DFT results

Task: estimate the transition-state theory on rev-vdW-DF2//r²SCAN+rVV10 result for tricarbonyl(2,3-dimethylbutadiene)ruthenium adsorbed on clean a-HfO$_{2}$ surface (A = 1.19 nm², P = 10 Pa) (remark: this method missed its lab check on desorption; one patch of a glass that a learned potential made).
Answer: log10 of the equilibrium fractional coverage by the intact molecule, ignoring reactions (250 °C) -5.8